DFT results

Cs2NaLiTe2 in No. 115 was studied in DD-PBE0+SOC, where its computed VBM–CBM gap equals 3.30 eV.